* SrPb5Te6 (space group No. 12), -3% biaxial strain in the (001) plane: PBEsol cell volume per atom 33.1 Å³/atom
* Mg2Cd2HgTe5 (space group No. 8): HSE06 computed lowest direct bandgap 1.750 eV
* Hg2SiSe4 (space group I-42m), on the lattice of Hg2SiS4: r²SCAN bulk modulus 55 GPa
* ordered ZrS1.5Se0.5 (space group No. 42), at 8 GPa: rVV10 DOS near E_F (about ±0.2 eV) 0.448 states/eV per atom
* C6H4ClN3 (space group No. 2): rVV10 (remark: doubtful) directional harmonic mean hole mass ⟨1/m_h*⟩⁻¹ 4.186 m_0
* Ba5In (space group No. 123), +2% uniaxial strain along [100], other dimensions held: PBEsol DOS near E_F (about ±0.2 eV) 1.521 states/eV per atom, total energy per atom referenced to zero strain 1.480 meV per atom, axial stress under uniaxial loading (tensile positive) 0.494 GPa
* ordered PbSe0.75Te0.25 (space group No. 65): GFN1-xTB (tight binding) ΔE relative to the Imm2 configuration -8.961 meV per atom
* Mn2MoSeTe5 (space group No. 8): PET-OMat-S (machine-learned potential) (remark: doubtful: it includes the strain energy of another functional's geometry) heat of formation -0.15 eV atom⁻¹
* Pd7Sn (space group Fm-3m): OFR2 computed bandgap energy 0.00 eV
* KNi2Se2 (space group No. 139), on the lattice of KNi2S2: PBEsol DOS near E_F (about ±0.2 eV) 1.020 states/eV per atom, Hill shear modulus 29.21 GPa, isotropic Young's modulus in the Voigt–Reuss–Hill (VRH) scheme 78.50 GPa, C11 130.5 GPa, C12 74.47 GPa, C13 70.06 GPa
* FeSbSe (space group No. 14), +2.4% biaxial strain in the (001) plane: LDA computed lowest direct bandgap 0.545 eV
* In4AlP3As2 (space group No. 44): PBEsol electron effective mass m* 0.05 m_0
* Y2Co2O5 (space group No. 84): r²SCAN cell volume per atom 11.5 Å³/atom
* C8H10 (space group Pbca), -4.5% biaxial strain in the (100) plane, other dimensions held: HSE06+D3 computed lowest direct bandgap 7.023 eV
* NbCu3Al2 (space group P63/mmc): PBEsol bulk modulus 153 GPa
* Co4Pd4PtRu4 (space group No. 87): PET-OMat-S (machine-learned potential) heat of formation 0.14 eV atom⁻¹
* Ti2V2C3 (space group No. 160), +2% biaxial strain in the (0001) plane: HSE06 computed bandgap energy 0.00 eV
* cuprous hydride (space group No. 186): PBEsol electron effective mass m* 0.44 m_0
* Hg2Pb3S4Se (space group No. 119): r²SCAN directional harmonic mean hole mass ⟨1/m_h*⟩⁻¹ 0.660 m_0
* CuAs2O6 (space group P-1): PBEsol (remark: doubtful) electron effective mass m* 5.65 m_0
* Al3N2As (space group No. 36): DD-r2SCANH computed bandgap energy 3.18 eV
* Cd3SnO (space group No. 221): HSE06 computed bandgap energy 0.00 eV
* Cu2CrSe4 (space group No. 40): mBEEF (remark: doubtful: it includes the strain energy of another functional's geometry) heat of formation -0.09 eV atom⁻¹
* 6H-carborundum (space group No. 186), +1.5% shear strain between [1-100] and [11-20]: HLE17 electron effective mass m* 0.56 m_0 [experiment: unstrained SiC (6H, P63mc): electron mass 0.69 m_e]